Calculated properties

When La2PSb (P4/mmm) (on the lattice of La2AsSb) is calculated with HSE06 hybrid DFT (remark: without LO-TO splitting), the ω_max(Γ) is 155 cm⁻¹.